First-principles data

Within HSE06+D3, a two-dimensional (2D) nanosheet of orthorhombic SiAs₂ (No. 55) (2 layers) is found to have an ionization energy of 5.59 eV. Within HSE06, the (1 1 0) GaTaO₄ surface (No. 12) (3.6 Å film) is found to have an ionization energy of 8.37 eV. Within HSEsol, the (0 1 0) Rb₂NaMnO₄ surface (No. 11) (8.9 Å film) is found to have an ionization energy of 5.32 eV. Within WC, the (1 0 0) MgPbSe₂ surface (No. 12) (16.2 Å film) is found to have an ionization energy of 4.40 eV.